DFT results

formula & case & method & remark & stable charge with the Fermi level at the VBM of amorphous ZrO2 [e] & stable charge with the Fermi level at the CBM of amorphous ZrO2 [e] \\
\hline
an O vacancy with added 2 H near the interface of amorphous ZrO2 on amorphous Al2O3 & 0.1 Å into the amorphous Al2O3 from interface 1 & HSE06 & one site in one model; shallow levels aren't counted; the passivant doesn't stay bonded at the defect; includes a wider rearrangement of the stack & 4 & -1 \\